Calculated properties

pyrochlore bismuth platinate, Bi self-interstitial
functional: r2SCAN with HSE06 band edges
remark: further charges may be stable
unpaired-electron count n_unp at a net charge of +3: 0.00
unpaired-electron count n_unp at a net charge of +2: 1
unpaired-electron count n_unp at a net charge of +1: 2

LiGeBO4 in I-4, #82, Ge vacancy
functional: r2SCAN with HSE06 band edges
unpaired-electron count n_unp at a net charge of +4: 2
unpaired-electron count n_unp at a net charge of +3: 1
unpaired-electron count n_unp at a net charge of +2: 2
unpaired-electron count n_unp at a net charge of +1: 1
unpaired-electron count n_unp at a net charge of 0: 0.00
unpaired-electron count n_unp at a net charge of -3: 1

K4GeSe4 in P-43n, #218, Ge vacancy, multiplicity 6, Wyckoff letter c, fractional position 0.25, 0.5, 0
functional: r2SCAN+rVV10 with HSE06 band edges
remark: further charges may be stable
unpaired-electron count n_unp at a net charge of +2: 0.00
unpaired-electron count n_unp at a net charge of +1: 1
unpaired-electron count n_unp at a net charge of 0: 0.00
unpaired-electron count n_unp at a net charge of -2: 0.00

γ-TeO2 in P212121, Sn on Te's site
functional: r2SCAN with HSE06 band edges
remark: further charges may be stable
unpaired-electron count n_unp at a net charge of 0: 0.00
unpaired-electron count n_unp at a net charge of -1: 1
unpaired-electron count n_unp at a net charge of -2: 0.00

Sr2CN2Cl2 in C2/m, #12, O replacing Cl
functional: r2SCAN with HSE06 band edges
unpaired-electron count n_unp at a net charge of +1: 0.00
unpaired-electron count n_unp at a net charge of 0: 1
unpaired-electron count n_unp at a net charge of -1: 0.00

LiBeN in P21/c, Li on Be's site
functional: r2SCAN with HSE06 band edges
unpaired-electron count n_unp at a net charge of +1: 2
unpaired-electron count n_unp at a net charge of 0: 1
unpaired-electron count n_unp at a net charge of -1: 0.00

cubic indium digermanate, Mg replacing In
functional: r2SCAN with HSE06 band edges
remark: further charges may be stable
unpaired-electron count n_unp at a net charge of 0: 1
unpaired-electron count n_unp at a net charge of -1: 0.00

Sn2ZnO5 in Cmcm, #63, N replacing O, multiplicity 4, Wyckoff letter c, fractional position 0, 0.78, 0.25
functional: r2SCAN with HSE06 band edges
unpaired-electron count n_unp at a net charge of +1: 0.00
unpaired-electron count n_unp at a net charge of 0: 1
unpaired-electron count n_unp at a net charge of -1: 0.00

InMg2CuS4 in I-42m, #121, Cu vacancy
functional: r2SCAN with HSE06 band edges
remark: further charges may be stable
unpaired-electron count n_unp at a net charge of 0: 1
unpaired-electron count n_unp at a net charge of -1: 0.00

MgCu2SiTe4 in I-42m, #121, Te vacancy
functional: r2SCAN+rVV10 with HSE06 band edges
remark: further charges may be stable
unpaired-electron count n_unp at a net charge of +1: 1
unpaired-electron count n_unp at a net charge of 0: 0.00

orthorhombic calcium zirconium trioxide in Pnma, #62, Ca vacancy
functional: r2SCAN with HSE06 band edges
remark: further charges may be stable
unpaired-electron count n_unp at a net charge of +4: 0.00
unpaired-electron count n_unp at a net charge of +3: 1
unpaired-electron count n_unp at a net charge of +2: 0.00
unpaired-electron count n_unp at a net charge of -2: 0.00

Au2ZnF8 in P21/c, #14, Al replacing Zn
functional: r2SCAN with HSE06 band edges
remark: further charges may be stable
unpaired-electron count n_unp at a net charge of +1: 0.00
unpaired-electron count n_unp at a net charge of 0: 1